Cs5GeAs3 in Pnma; r²SCAN + spin-orbit coupling; valence-band spin-splitting energy: 0.00 meV; valence-band linear Rashba/Dresselhaus spin-splitting coefficient: 0.00 eV Å; SOC-induced conduction-band spin splitting: 0.00 meV; spin-splitting parameter α of the conduction band: 0.00 eV Å
C10H20MgO12 in P-1; r²SCAN + spin-orbit coupling; valence-band spin-splitting energy: 0.00 meV; valence-band linear Rashba/Dresselhaus spin-splitting coefficient: 0.00 eV Å; SOC-induced conduction-band spin splitting: 0.00 meV; spin-splitting parameter α of the conduction band: 0.00 eV Å